{"compound": "amorphous In-Zn-O with In:Zn = 5:1", "system": "O atom (neighbours Zn at 1.98 Å (which has 4 O), In at 2.22 Å (5 O), In at 2.27 Å (6 O), In at 2.29 Å (5 O); 2.83 Å from the defect) at interstitial H (charge -1; as H on metal; nearest metals In at 1.7 Å, In at 2.5 Å, In at 3.1 Å, In at 3.3 Å and In at 3.4 Å)", "method": "LAK on r2SCAN geometries", "remark": "such values missed their lab check; a learned potential made the glass; usually not the lowest form at this charge; includes a lasting rearrangement of the glass", "quadrupole coupling C_Q of ¹⁷O [MHz]": 3.61, "field-gradient asymmetry η": 0.32}
{"compound": "hydroxylated α-Al2O3(0001), with 15.3 bridging OH per nm²", "system": "N atom (in a molecule with no bond to the surface; bonded to 2 C and Hf; accepting an H bond from O; one of 4 alike) of intact adsorbed Hf(NEtMe)4, coverage 0.73 per nm²", "method": "r2SCAN on r2SCAN+rVV10 geometries", "Bader charge of N (ground state) [e]": -1.30, "Bader charge of N (with the core hole, counting its charge) [e]": -1.20, "adsorbate's gain of Bader electrons with the core hole (which overstates the charge transfer)": 0.07, "range of the initial-state N 1s shifts over the like atoms (highest less lowest) [eV]": 0.20}
{"compound": "gaseous Mg(OH)(OiPr)", "system": "name: hydroxo(isopropoxo)magnesium", "method": "binary-encounter-Bethe (BEB) theory on Hartree-Fock orbitals with an ωB97M-V threshold", "remark": "this method missed its lab check", "peak total electron-impact ionization cross section [Å²]": 14.3}
{"compound": "bare Pd(111)", "system": "O atom (bonded to C; O-C 1.14 Å; one of 3 alike) of intact adsorbed Mo(CO)6, coverage 0.95 per nm²", "method": "r2SCAN ΔSCF on r2SCAN+rVV10 geometries", "remark": "not checked against measurements; at best metastable, as a reacted form is lower; a charge-transfer final state, so the main line may lie higher", "core-level O 1s binding-energy shift (relative to O bonded to C in gaseous hexacarbonylmolybdenum, after adding the adsorbate-free surface's work function) [eV]": -2.12, "final-state (screening) part of the O 1s shift (relative to O bonded to C in gaseous hexacarbonylmolybdenum, after adding the adsorbate-free surface's work function) [eV]": -2.17}
{"compound": "aqueous acid–base equilibrium [Mg(C₆H₆O₇)(H₂O)₃] ⇌ H⁺ + [Mg(C₆H₅O₇)(H₂O)₃]⁻", "system": "ligand, in any protonation state: citrate", "method": "r2SCAN-D4/SMD//B3LYP-D4 with no outer waters and a literature proton hydration energy", "remark": "the same calculation in ωB97M-V/SMD missed its lab check; the method's mean absolute error on like measurements is 4.0 log units", "pKa at 25 °C": 5.1}
{"compound": "TiN/o-Hf₀.₅Zr₀.₅O₂/TiN stack in short circuit ((001)-oriented Pca2_1 film, Ti-terminated (111) electrodes)", "system": "8 cation planes thick, ordered alloy, rock-salt TiN strained to fit the film, abrupt single-domain model, polarization counted from cubic fluorite, with Ta in place of all the outermost cations and 1/2 O added for each outermost cation at its top interface, polarized toward the top interface", "method": "r2SCAN+rVV10", "remark": "not checked against measurements", "out-of-plane electric field in the film (negative if it opposes the polarization) [MV/cm]": 1.3}
{"compound": "reaction Hf(N(CH3)2)2Cp(NH)* → Hf(N(CH3)2)2(Cp)* + NH* on Hf/N-terminated HfN(100)", "method": "harmonic transition-state theory on r2SCAN+rVV10//rev-vdW-DF2", "remark": "the same calculation in rev-vdW-DF2 missed its lab check on barriers; the barrier may be far too high, as the path may not begin at the reactant's lowest pose; only an estimate, as no saddle converged", "log10 of the forward rate constant in s⁻¹ (200 °C)": -6.8, "log10 of the forward rate constant in s⁻¹ (300 °C)": -3.3, "log10 of the forward rate constant in s⁻¹ (400 °C)": -0.8, "log10 of the backward rate constant in s⁻¹ (300 °C, per site at unit coverages)": 8.5}
{"compound": "RuO₄/RuAl(110) with mixed Al/Ru termination", "method": "detailed balance with unit sticking on optB88-vdW//rev-vdW-DF2", "remark": "the same calculation in rev-vdW-DF2 missed its lab check on binding energies", "log10 of the desorption rate constant in s⁻¹ (200 °C)": -53.0, "log10 of the desorption rate constant in s⁻¹ (300 °C)": -40.7, "log10 of the desorption rate constant in s⁻¹ (400 °C)": -32.1}
{"compound": "AlN", "system": "substitutional W on the Al site, charge 0, spin 3/2, about Cs symmetry, nucleus: Al with 4 N at 1.88 to 1.89 Å, 3.23 Å from the atom with the most spin", "method": "HSE06", "remark": "the ground state is unsure; the isotropic part lacks core polarization", "principal ²⁷Al hyperfine value (smallest in size) [MHz]": 13.2, "principal ²⁷Al hyperfine value (middle in size) [MHz]": 13.4, "principal ²⁷Al hyperfine value (largest in size) [MHz]": 16.6}
{"compound": "*Ni(CH₂CHCH₂)₂ + *O → *Ni(CH₂CHCH₂) + *CH₂CHCH₂O on Ni(111)", "method": "harmonic transition-state theory on r2SCAN+rVV10//rev-vdW-DF2", "remark": "the same calculation in rev-vdW-DF2 missed its lab check on barriers; the saddle is only one stage's, and another may be higher; DFT didn't follow the whole path", "log10 of the forward rate constant in s⁻¹ (200 °C, per site at unit coverages)": -1.7, "log10 of the forward rate constant in s⁻¹ (300 °C, per site at unit coverages)": 0.9, "log10 of the forward rate constant in s⁻¹ (400 °C, per site at unit coverages)": 2.8, "log10 of the backward rate constant in s⁻¹ (300 °C, per site at unit coverages)": 5.0}
{"compound": "bare a-HfO₂ modified by 2:1 F-for-O replacement (0.8/nm²)", "system": "recoil ejection of HfF from the surface, Hf at z_top − 1.08 Å (z_top = highest atom), HfF kicked as one unit along the outward normal with its shared ligands, bonded to the surface via 5 Hf-O and 1 F-Hf, A = 1.19 nm², T = 0 K, 20.49 eV recoil, single trajectory, fragment = kicked atoms + ligands that went with them − any that came off", "method": "r2SCAN molecular dynamics", "remark": "a learned potential made the glass", "magnetic moment within the departing fragment's atomic spheres (at 108.02 fs) [μB]": 0.00, "magnetic moment within the departing fragment's atomic spheres (at 136.25 fs) [μB]": 0.00, "magnetic moment within the departing fragment's atomic spheres (at 163.72 fs) [μB]": 0.00, "magnetic moment within the departing fragment's atomic spheres (at 194.13 fs) [μB]": 0.00, "magnetic moment within the departing fragment's atomic spheres (at 233.54 fs) [μB]": 0.00}
{"compound": "adsorbed Ni monomer on ML 1T-HfSe₂", "method": "HSE06//r2SCAN+rVV10", "remark": "the same calculation in r2SCAN+rVV10 missed its lab check on barriers", "hopping diffusion barrier in the easiest direction [eV]": 0.943}
{"compound": "amorphous InGaZnO4 (cooled at 3 K/ps)", "system": "O atom (bonded to 1 Ga and 3 Zn at 1.87 to 2.05 Å), defect-free, quenched sample 6", "method": "LAK on r2SCAN geometries", "remark": "such values missed their lab check; a learned potential made the glass", "quadrupole coupling C_Q of ¹⁷O [MHz]": -2.76}
{"compound": "a-Ta₂O₅ functionalized with OH at 4.7 groups/nm²", "system": "N atom (in C7H12HfNO; bonded to 2 C and Hf; accepting an H bond from O) of the adsorbed product of the step O-Hf(C5H5)(NMe2)2* + H2O → O-Hf(C5H5)(NMe2)(OH)* + HNMe2 (earlier: HfCp(NMe2)3 binds at O-H and loses NMe2 as HNMe2), adsorbed at a surface density of 0.79 × 10¹⁴ per cm²", "method": "PBEsol ΔSCF on r2SCAN+rVV10 geometries", "remark": "not checked against measurements; one small patch, and a learned potential made the glass; the surface is metastable, as it has a lower form; the product may have lower forms", "core-level N 1s binding-energy shift (relative to N bonded to 2 C and Hf in gaseous HfCp(NMe2)3, a mean over 3 such atoms) [eV]": -0.10}
{"compound": "amorphous HfO₂/monolayer WS₂ stack", "system": "O atom (bonded to 3 Hf at 1.98 to 2.20 Å; 2.4 Å from the defect's centre; 2.6 Å into the amorphous HfO2 from the interface) at an O dangling bond (backed by three Hf) (charge -1; 1.6 Å into the amorphous HfO2 from the interface) in a stack", "method": "HSE06 ΔSCF on HSE06+D3(BJ) geometries", "remark": "atoms' shifts narrowly missed their lab check; one small model of the interface", "core-level O 1s binding-energy shift (relative to the same atom without the defect) [eV]": -0.22}
{"compound": "CH₃C(C)O(ads) → CH₃CC(ads) + O(ads) on RhSi(011) (MnP structure, b < a < c), Si termination, Si precoverage 15.2 nm⁻²", "system": "1.58 nm² of surface per periodic cell", "method": "harmonic transition-state theory on RPBE//rev-vdW-DF2", "remark": "the surface itself rearranges; the barrier may be too high, as the path starts above the reactants' lowest state", "log10 of the forward rate constant in s⁻¹ (200 °C)": -4.2, "log10 of the forward rate constant in s⁻¹ (300 °C)": -1.3, "log10 of the forward rate constant in s⁻¹ (400 °C)": 0.8}